DFT results

rev-vdW-DF2//r2SCAN+rVV10 predicts that the reaction H2O(g) → O(surface) + H2(g) on bare Ru(10-10) following oxygen adsorption, 26.2 × 10¹⁴ cm⁻² O added (0.92 nm^2 surface supercell) (remark: r2SCAN+rVV10 missed its lab check; a rebuilt layer, which a real surface needn't reach; r2SCAN+rVV10's magnetism here may be an artefact) has a mean reaction energy between zero coverage and this coverage of 0.63 eV.
transition-state theory on r2SCAN+rVV10 gives the reaction MoO2Cl2 → MoO2Cl2* (between the inhibitors) at a full inhibitor layer of butanal (bound by butanal → C4H7O* + ½ H2; 5.9 per nm²) on clean Mo(110) (cell footprint 1.54 nm², gas pressure set to 10 Pa) (remark: not checked against measurements; from a constrained structure, not a true saddle; the adsorbed precursor is ionized, so this holds only at about one per cell; the top may be a constrained point on the way into the layer; with estimated vibrations) an activation energy for reaction out of the adsorbed state from the Arrhenius equation at 400 °C of 1.23 eV, a log10(ν / s⁻¹) of the reaction out of the adsorbed state at 400 °C of 11.8 and a log10[k(400 °C)/s⁻¹] for the adsorbed precursor state reacting of 2.6.
transition-state theory on r2SCAN+rVV10 gives the reaction MoO2Cl2 → MoO2Cl* + Cl* at a full inhibitor layer of trimethoxy(propyl)silane (bound by Si(nPr)(OMe)3 → SiC5H13O2* + CH2O* + ½ H2; 2.0 per nm²), less one molecule per cell, on bare W(110) (1.48 nm² cell, gas at 10 Pa) (remark: not checked against measurements; a higher saddle may lie on the way; from a constrained structure, not a true saddle; the reference layer relaxed to a lower form; with estimated vibrations) a log k<sub>b</sub> (base 10, backward reaction, s⁻¹) at 400 °C of 10.0 and a log10 of the reactive uptake coefficient at 400 °C of 0.0.
PBE0-D3(BJ)/SMD//B3LYP-D4 gives the aqueous cleavage of the Si-O bond of Si(OH)F2-OSiH3 (a cluster model of SiO2) by water (helped by acetic acid) (3 further explicit waters, etchant at 1 mol/L, associative path) (remark: this method missed its lab check; the change with temperature is unreliable) a log10 of the per-bond transition state theory rate in s⁻¹ at 80 °C in 1 M etchant of 5.3.
transition-state theory on RPBE//r2SCAN+rVV10 gives the etch step (*O)Si(OH)3 + H2O(g) → *OH + Si(OH)4(g) (H2O breaking the last Si-O back bond, with a neighbouring group of the surface as the proton's relay; once the site has reacted with 1 H2O) on amorphous SiO<sub>2</sub> surface with an OH density of 4.1 nm⁻² (Si site, starting Si-O bonds (Å): 1.61, 1.62, 1.63, 1.64, cell 1.45 nm²) (remark: r2SCAN+rVV10 missed its lab check on barriers; one patch of a glass that a learned potential made; one site of one small amorphous model; the products lie above the transition state; the surface is metastable, as it has a lower form) a log10 of the reaction rate per free site (s⁻¹) from the gas at 1 Torr and 25 °C of -16.3, a log10 of the reaction rate per free site (s⁻¹) from the gas at 1 Torr and 250 °C of -8.9, a log10 of the reaction rate per free site (s⁻¹) from the gas at 1 Torr and 600 °C of -4.8 and a log10(k/s⁻¹) from the adsorbed state at 25 °C of -8.0.
r²SCAN gives ferroelectric orthorhombic (Pca2_1) Hf<sub>0.5</sub>Zr<sub>0.5</sub>O<sub>2</sub> with 1.56% uncompensated oxygen vacancies (per O site) ((001) film with ε<sub>xx</sub> = ε<sub>yy</sub> = 0% in the film plane, one quasirandom Hf<sub>16</sub>Zr<sub>16</sub>O<sub>63</sub> supercell, monodomain, index 1 for the long axis, index 3 for the polarization direction relative to fluorite) (remark: not checked against measurements) an elastic stiffness constant C<sub>44</sub> of 91 GPa, an elastic stiffness constant C<sub>55</sub> of 89 GPa and an elastic stiffness constant C<sub>66</sub> of 129 GPa.
r2SCAN+rVV10 predicts that a t-Hf<sub>0.5</sub>Zr<sub>0.5</sub>O<sub>2</sub> (001) slab in vacuum (P42/nmc, 6 cation layers) (indices defined for lattice constants 3.6, 3.6, 5.2 Å, hafnium and zirconium occupying alternate planes, nothing adsorbed) (remark: not checked against measurements) has a layer-averaged cation Bader charge (cation layer 1 from the surface, mean of top and bottom) of 2.60 e, a layer-averaged cation Bader charge (cation layer 2 from the surface, mean of top and bottom) of 2.66 e and a layer-averaged cation Bader charge (cation layer 3 from the surface, mean of top and bottom) of 2.67 e.
LDA gives a (110)-stacked superlattice of perovskite-structured SrTiO<sub>3</sub> and LaScO<sub>3</sub> (1/1 stacking of cation planes, fully relaxed cell, P21 symmetry, pseudocubic setting a ≤ b) (remark: not checked against measurements) a length of lattice vector a of 3.928 Å, a unit cell parameter b of 3.932 Å, a cell length c of 3.921 Å, a V/Z of 60.55 Å3, a mean octahedron–anion–octahedron bond angle of 156.9 ° and a maximum deviation of the cell angles from 90° of 0.7 °.
r²SCAN gives an O atom (bonded to 4 In; to 3 In and 1 Zn without the defect; 2.50 Å from the defect) at interstitial H (charge -1; as H on metal; nearest metals Zn at 1.7 Å, In at 2.3 Å, In at 2.4 Å, In at 2.5 Å and In at 3.0 Å) in amorphous In-Ga-Zn-O (In:Ga:Zn = 4:1:1) (remark: such values missed their lab check; a learned potential made the glass; usually not the lowest form at this charge; includes a lasting rearrangement of the glass) an oxygen-17 quadrupolar coupling C_Q of -1.56 MHz and an asymmetry parameter η of the electric field gradient tensor of 0.36.
PBE0-D3(BJ)/SMD//B3LYP-D4 gives the oxidation of the In–P bond in the InP cluster model InCl<sub>2</sub>(H<sub>2</sub>O)-PH<sub>2</sub> by H<sub>2</sub>O<sub>2</sub> in aqueous solution (extra explicit H2O: 3, etchant: 1 mol/L, reaction type: multistep oxidation) (remark: this method missed its lab check; the change with temperature is unreliable; the metal has fewer neighbors than in many solids, so may react far more easily than its film; the metal may hold too few waters; ωB97M-V's barriers on metals are below measured ones) a log10 of the per-bond transition state theory rate in s⁻¹ at 80 °C in 1 M etchant of -4.4.
r2SCAN+rVV10//rev-vdW-DF2 predicts that the surface reaction Mo(NH<sub>2</sub>)(HI)(ads) → Mo(NH<sub>2</sub>)(ads) + HI(ads) on Mo/N-terminated β-Mo<sub>2</sub>N(001) (remark: the same calculation in rev-vdW-DF2 missed its lab check) has an E<sub>TS</sub> − E<sub>IS</sub>, with the adsorbed reactant as initial state of 0.38 eV.
HSE06 on r2SCAN geometries gives a Zn atom (bonded to 4 O; 3.81 Å from the defect) at an O vacancy holding one H (charge +1; as H on metal; the missing O was bonded to 1 In and 2 Ga; nearest metals Ga at 1.5 Å, Ga at 2.0 Å, In at 2.5 Å, In at 3.2 Å and Ga at 3.6 Å) in InGaZnO<sub>4</sub> (amorphous, quench rate = 3 K/ps) (remark: such values missed their lab check; a learned potential made the glass; includes a lasting rearrangement of the glass; the sign means little, as η is near 1) a ⁶⁷Zn quadrupole coupling C_Q (eQV_zz/h) of 22.9 MHz.